Relaxed structures from a DFT study of the aqueous cleavage of the Ge-O bond of Ge(OH)3-OGe(OH)3 (a cluster model of GeO2) by HF2⁻; 1 further explicit water

They can include metastable forms and fragments. Learned potentials proposed many of the starting structures.

The reactants' complex (2 F, 2 Ge, 9 H and 8 O atoms, charge -1, singlet), relaxed in B3LYP-D4 in a continuum of water:
21
pbc="F F F"
O -0.653 -1.369 -1.831
Ge -0.609 -1.871 -0.134
O -1.528 -3.377 0.017
O 0.993 -2.32 0.458
O -1.365 -0.641 0.905
Ge -0.955 1.02 1.388
O 0.603 1.085 2.217
O -2.09 1.544 2.643
O -1.107 2.124 0.013
F 2.496 -0.185 0.887
F 2.853 0.911 -1.11
O 0.364 1.146 -2.06
H -0.286 -0.456 -1.963
H -2.406 -3.319 -0.395
H 1.575 -1.532 0.619
H 1.324 0.617 1.721
H -2.984 1.703 2.301
H -0.582 1.816 -0.77
H 2.705 0.406 -0.188
H 1.313 1.112 -1.792
H 0.341 1.584 -2.925

The products' complex (2 F, 2 Ge, 9 H and 8 O atoms, charge -1, singlet), relaxed in B3LYP-D4 in a continuum of water:
21
pbc="F F F"
O 0.47 -0.923 2.205
Ge -0.035 -2.134 1.011
O 1.225 -2.49 -0.183
O -1.589 -1.72 0.265
O -0.235 -3.617 1.969
Ge -0.517 2.063 -0.131
O -0.935 3.711 0.437
O -1.814 0.868 -0.514
O 1.205 1.535 -0.251
F -0.438 2.608 -1.898
F -0.599 1.488 1.646
O 1.465 -0.528 -2.034
H 0.059 -0.043 2.038
H 1.318 -1.782 -0.877
H -1.645 -0.771 -0.022
H 2.343 -0.505 -2.444
H -2.026 0.903 -1.461
H 1.516 1.171 0.594
H -0.223 -4.417 1.419
H 1.43 0.267 -1.448
H -0.975 4.316 -0.321

An intermediate (2 F, 2 Ge, 9 H and 8 O atoms, charge -1, singlet), relaxed in B3LYP-D4 in a continuum of water:
21
pbc="F F F"
O 2.74 -1.662 1.102
Ge 1.181 -1.362 0.3
O 1.557 -1.782 -1.374
O -0.091 -2.392 0.989
O 0.716 0.345 0.456
Ge -0.991 1.172 0.685
O -1.17 1.257 -1.115
O -1.603 -0.263 1.604
O -0.265 2.549 1.583
F -2.658 1.99 0.871
F 2.407 1.844 -0.526
O -0.437 -0.71 -2.85
H 2.679 -1.574 2.067
H 0.842 -1.439 -1.978
H -0.813 -1.792 1.301
H -2.016 1.676 -1.343
H -2.551 -0.171 1.788
H 0.683 2.398 1.721
H 1.718 1.243 -0.13
H -1.185 -1.32 -2.93
H -0.743 -0.007 -2.222

An intermediate (2 F, 2 Ge, 9 H and 8 O atoms, charge -1, singlet), relaxed in B3LYP-D4 in a continuum of water:
21
pbc="F F F"
O -0.595 -1.99 1.419
Ge 0.449 -1.639 0.033
O 2.165 -1.808 0.355
O 0.154 -2.773 -1.298
O 0.063 0.046 -0.477
Ge -1.718 1.055 -0.485
O -2.036 0.278 1.113
O -2.176 0.18 -1.979
O -0.825 2.596 -0.547
F -3.326 1.925 -0.473
F 1.75 1.732 -0.532
O 3.237 0.491 1.238
H -1.24 -1.243 1.495
H 2.57 -0.986 0.754
H -0.792 -2.962 -1.418
H -2.946 0.451 1.402
H -1.444 -0.378 -2.288
H 0.151 2.471 -0.541
H 0.891 0.739 -0.519
H 2.949 0.746 2.128
H 2.72 1.07 0.62
